Computed values

With r2SCAN, we obtain for a Ga atom (bonded to 4 O; to 5 O without the defect; 2.06 Å from the defect) at an O vacancy (charge +2; the missing O was bonded to 2 In and 1 Ga; nearest metals Ga at 2.1 Å, In at 2.4 Å, In at 2.4 Å, In at 3.5 Å and Ga at 3.7 Å) in amorphous InGaZnO_x (In/Ga/Zn molar ratio 3/2/1) (remark: not checked against measurements; a learned potential made the glass; without the cell's charged background, about 0.2 eV higher per unit of positive charge; with the core hole its sign may differ) an initial-state Ga 1s binding-energy shift (relative to its element's mean in the defect-free film) of 0.19 eV and an initial-state Ga 1s binding-energy shift (relative to the same atom without the defect) of 0.62 eV.
With r2SCAN, we obtain for a Ga atom (bonded to 4 O; 1.78 Å from the defect) at an O vacancy (charge +2; the missing O was bonded to 3 Ga; nearest metals Ga at 1.8 Å, Ga at 1.8 Å, Ga at 2.3 Å, Zn at 3.3 Å and Zn at 3.4 Å) in a-GaZnO (Ga:Zn = 1:1) (remark: not checked against measurements; a learned potential made the glass; includes a lasting rearrangement of the glass; without the cell's charged background, about 0.2 eV higher per unit of positive charge; with the core hole its sign may differ) an initial-state Ga 1s binding-energy shift (relative to its element's mean in the defect-free film) of 0.75 eV and an initial-state Ga 1s binding-energy shift (relative to the same atom without the defect) of 0.41 eV.
With r2SCAN, we obtain for a Ga atom (bonded to 5 O; 3.68 Å from the defect) at an O vacancy (charge +2; the missing O was bonded to 1 In, 2 Ga and 1 Zn; nearest metals Zn at 2.2 Å, Ga at 2.3 Å, Ga at 2.4 Å, In at 2.5 Å and Zn at 3.4 Å) in amorphous InGaZnO_x (In/Ga/Zn molar ratio 3/1/2) (remark: not checked against measurements; a learned potential made the glass; without the cell's charged background, about 0.2 eV higher per unit of positive charge; with the core hole its sign may differ) an initial-state Ga 1s binding-energy shift (relative to its element's mean in the defect-free film) of -0.10 eV and an initial-state Ga 1s binding-energy shift (relative to the same atom without the defect) of 0.00 eV.
With r2SCAN, we obtain for a Ga atom (bonded to 4 O; 2.30 Å from the defect) at interstitial H (charge +1; as a hydroxyl; nearest metals Ga at 2.3 Å, Ga at 2.6 Å, Ga at 2.7 Å, Ga at 3.1 Å and Ga at 3.3 Å) in amorphous Ga-Zn oxide (Ga:Zn = 2:1) (remark: not checked against measurements; a learned potential made the glass; includes a lasting rearrangement of the glass; without the cell's charged background, about 0.2 eV higher per unit of positive charge; with the core hole its sign may differ) an initial-state Ga 1s binding-energy shift (relative to its element's mean in the defect-free film) of 0.47 eV and an initial-state Ga 1s binding-energy shift (relative to the same atom without the defect) of 0.34 eV.
With r2SCAN, we obtain for a Ga atom (bonded to 5 O; 3.56 Å from the defect) at interstitial H (charge +1; as a hydroxyl; nearest metals Ga at 2.3 Å, Ga at 2.4 Å, Zn at 2.5 Å, Zn at 2.9 Å and Ga at 3.1 Å) in amorphous InGaZnO_x (In/Ga/Zn molar ratio 1/3/2) (remark: not checked against measurements; a learned potential made the glass; includes a lasting rearrangement of the glass; without the cell's charged background, about 0.2 eV higher per unit of positive charge; with the core hole its sign may differ) an initial-state Ga 1s binding-energy shift (relative to its element's mean in the defect-free film) of -0.28 eV and an initial-state Ga 1s binding-energy shift (relative to the same atom without the defect) of -0.01 eV.
Calculations on a Ga atom (bonded to 4 O; 3.89 Å from the defect) at an O vacancy (charge +2; the missing O was bonded to 2 In and 2 Ga; nearest metals Ga at 1.7 Å, Ga at 2.2 Å, In at 2.5 Å, In at 2.9 Å and Ga at 3.1 Å) in a-InGaO (In:Ga = 1:5) with r2SCAN (remark: not checked against measurements; a learned potential made the glass; includes a lasting rearrangement of the glass; without the cell's charged background, about 0.2 eV higher per unit of positive charge; with the core hole its sign may differ) yield an initial-state Ga 1s binding-energy shift (relative to its element's mean in the defect-free film) of 0.31 eV and an initial-state Ga 1s binding-energy shift (relative to the same atom without the defect) of -0.04 eV.
Calculations on a Ga atom (bonded to 4 O; 3.09 Å from the defect) at an O vacancy with one H 4.0 Å away (charge -1; as H on metal; the missing O was bonded to 1 Ga and 2 Zn; the metals nearest to the vacant site are Zn at 1.4 Å, Zn at 1.7 Å, Ga at 2.1 Å, Ga at 3.1 Å and Zn at 3.2 Å) in amorphous Ga-Zn oxide (Ga:Zn = 1:2) with r2SCAN (remark: not checked against measurements; a learned potential made the glass; metals trap two of the electrons, and in HSE06 such forms are almost never as stable as charge +1; without the cell's charged background, about 0.2 eV higher per unit of positive charge; with the core hole its sign may differ) yield an initial-state Ga 1s binding-energy shift (relative to its element's mean in the defect-free film) of -0.15 eV and an initial-state Ga 1s binding-energy shift (relative to the same atom without the defect) of 0.05 eV.
Calculations on a Ga atom (bonded to 4 O; 2.55 Å from the defect) at interstitial H (charge -1; as a hydroxyl; nearest metals Zn at 2.3 Å, Ga at 2.5 Å, In at 2.7 Å, In at 3.0 Å and Ga at 3.1 Å) in amorphous InGaZnO_x (In/Ga/Zn molar ratio 2/3/1) with r2SCAN (remark: not checked against measurements; a learned potential made the glass; it may ionize in a larger cell; metals trap two of the electrons, and in HSE06 such forms are almost never as stable as charge +1; includes a lasting rearrangement of the glass; without the cell's charged background, about 0.2 eV higher per unit of positive charge; with the core hole its sign may differ) yield an initial-state Ga 1s binding-energy shift (relative to its element's mean in the defect-free film) of 0.14 eV and an initial-state Ga 1s binding-energy shift (relative to the same atom without the defect) of -0.09 eV.
Calculations on a Ga atom (bonded to 4 O; 3.34 Å from the defect) at two interstitial H from a split H2 (charge 0; as one H on metal and a hydroxyl; the metals nearest to either H are Zn at 1.7 Å, Zn at 1.7 Å, Zn at 2.3 Å, Ga at 2.4 Å and Ga at 2.6 Å) in low-density amorphous structure of InGaZnO4 at 5.53 grams per cubic centimetre with r2SCAN (remark: not checked against measurements; a learned potential made the glass; with the core hole its sign may differ) yield an initial-state Ga 1s binding-energy shift (relative to its element's mean in the defect-free film) of -0.69 eV and an initial-state Ga 1s binding-energy shift (relative to the same atom without the defect) of -0.33 eV.
Calculations on a Ga atom (bonded to 4 O and 1 H; to 5 O without the defect; 1.79 Å from the defect) at an O vacancy holding two H (charge +2; as one H on metal and a hydroxyl; the missing O was bonded to 3 Ga; nearest metals Ga at 1.9 Å, Ga at 2.0 Å, Ga at 2.1 Å, Zn at 3.0 Å and Ga at 3.1 Å) in a-GaZnO (Ga:Zn = 5:1) with r2SCAN (remark: not checked against measurements; a learned potential made the glass; without the cell's charged background, about 0.2 eV higher per unit of positive charge; with the core hole its sign may differ) yield an initial-state Ga 1s binding-energy shift (relative to its element's mean in the defect-free film) of 0.81 eV and an initial-state Ga 1s binding-energy shift (relative to the same atom without the defect) of 0.96 eV.
Calculations on a Ga atom (bonded to 4 O; to 5 O without the defect; 2.28 Å from the defect) at an O vacancy holding two H (charge +2; as one H on metal and a hydroxyl; the missing O was bonded to 3 Ga; nearest metals Ga at 1.8 Å, Ga at 2.3 Å, Ga at 2.7 Å, Ga at 3.0 Å and Ga at 3.0 Å) in a-InGaO (In:Ga = 1:2) with r2SCAN (remark: not checked against measurements; a learned potential made the glass; without the cell's charged background, about 0.2 eV higher per unit of positive charge; with the core hole its sign may differ) yield an initial-state Ga 1s binding-energy shift (relative to its element's mean in the defect-free film) of -0.02 eV and an initial-state Ga 1s binding-energy shift (relative to the same atom without the defect) of 0.31 eV.
Calculations on a Ga atom (bonded to 4 O; 3.46 Å from the defect) at an O vacancy holding one H (charge -1; as H on metal; the missing O was bonded to 2 In and 2 Ga; nearest metals Ga at 1.8 Å, In at 2.3 Å, In at 2.6 Å, Ga at 3.4 Å and Ga at 3.5 Å) in amorphous In-Ga oxide (In:Ga = 3:1) with r2SCAN (remark: not checked against measurements; a learned potential made the glass; the structure isn't a minimum in HSE06; it may ionize in a larger cell; metals trap two of the electrons, and in HSE06 such forms are almost never as stable as charge +1; includes a lasting rearrangement of the glass; without the cell's charged background, about 0.2 eV higher per unit of positive charge; with the core hole its sign may differ) yield an initial-state Ga 1s binding-energy shift (relative to its element's mean in the defect-free film) of 0.10 eV and an initial-state Ga 1s binding-energy shift (relative to the same atom without the defect) of -0.17 eV.
With r2SCAN, we obtain for a Ga atom (bonded to 4 O; 2.96 Å from the defect) at an O vacancy (charge +2; the missing O was bonded to 1 Ga and 3 Zn; nearest metals Zn at 2.0 Å, Zn at 2.5 Å, Zn at 2.8 Å, Zn at 2.8 Å and Ga at 3.0 Å) in amorphous InGaZnO_x (In/Ga/Zn molar ratio 1/3/6) (remark: not checked against measurements; a learned potential made the glass; includes a lasting rearrangement of the glass; without the cell's charged background, about 0.2 eV higher per unit of positive charge; with the core hole its sign may differ) an initial-state Ga 1s binding-energy shift (relative to its element's mean in the defect-free film) of -0.29 eV and an initial-state Ga 1s binding-energy shift (relative to the same atom without the defect) of -0.09 eV.
With r2SCAN, we obtain for a Ga atom (bonded to 5 O; 3.80 Å from the defect) at an O vacancy (charge 0; the missing O was bonded to 1 In and 3 Ga; nearest metals Ga at 1.5 Å, Ga at 2.0 Å, Ga at 2.4 Å, In at 2.5 Å and Ga at 3.2 Å) in amorphous InGaZnO_x (In/Ga/Zn molar ratio 1/4/1) (remark: not checked against measurements; a learned potential made the glass; with the core hole its sign may differ) an initial-state Ga 1s binding-energy shift (relative to its element's mean in the defect-free film) of -0.15 eV and an initial-state Ga 1s binding-energy shift (relative to the same atom without the defect) of -0.07 eV.
Calculations on a Ga atom (bonded to 5 O; 3.07 Å from the defect) at interstitial H (charge -1; as a hydroxyl; nearest metals Ga at 2.5 Å, Ga at 2.5 Å, Ga at 2.7 Å, Ga at 2.9 Å and Ga at 3.1 Å) in amorphous Ga2O3 with r2SCAN (remark: not checked against measurements; a learned potential made the glass; metals trap two of the electrons; without the cell's charged background, about 0.2 eV higher per unit of positive charge; with the core hole its sign may differ) yield an initial-state Ga 1s binding-energy shift (relative to its element's mean in the defect-free film) of -0.29 eV and an initial-state Ga 1s binding-energy shift (relative to the same atom without the defect) of -0.07 eV.
Calculations on a Ga atom (bonded to 5 O; 2.64 Å from the defect) at interstitial H (charge -1; as H on metal; nearest metals Ga at 1.5 Å, Ga at 2.6 Å, Ga at 2.8 Å, Ga at 3.4 Å and Zn at 3.4 Å) in amorphous In-Ga-Zn oxide (In:Ga:Zn = 1:2:1) with r2SCAN (remark: not checked against measurements; a learned potential made the glass; usually not the lowest form at this charge; includes a lasting rearrangement of the glass; without the cell's charged background, about 0.2 eV higher per unit of positive charge; with the core hole its sign may differ) yield an initial-state Ga 1s binding-energy shift (relative to its element's mean in the defect-free film) of -0.08 eV and an initial-state Ga 1s binding-energy shift (relative to the same atom without the defect) of -0.07 eV.
With r2SCAN, we obtain for a Ga atom (bonded to 5 O; 2.98 Å from the defect) at interstitial H (charge -1; as H on metal; nearest metals Ga at 1.6 Å, In at 2.1 Å, Ga at 3.0 Å, Ga at 3.1 Å and Ga at 3.4 Å) in a-InGaO (In:Ga = 2:1) (remark: not checked against measurements; a learned potential made the glass; usually not the lowest form at this charge; without the cell's charged background, about 0.2 eV higher per unit of positive charge; with the core hole its sign may differ) an initial-state Ga 1s binding-energy shift (relative to its element's mean in the defect-free film) of -0.32 eV and an initial-state Ga 1s binding-energy shift (relative to the same atom without the defect) of -0.14 eV.
With r2SCAN, we obtain for a Ga atom (bonded to 4 O; 3.76 Å from the defect) at an O vacancy (charge 0; the missing O was bonded to 3 In and 1 Ga; nearest metals Ga at 1.5 Å, In at 2.0 Å, In at 2.4 Å, In at 2.5 Å and Ga at 3.5 Å) in a-InGaO (In:Ga = 1:1) (remark: not checked against measurements; a learned potential made the glass; with the core hole its sign may differ) an initial-state Ga 1s binding-energy shift (relative to its element's mean in the defect-free film) of -0.35 eV and an initial-state Ga 1s binding-energy shift (relative to the same atom without the defect) of 0.08 eV.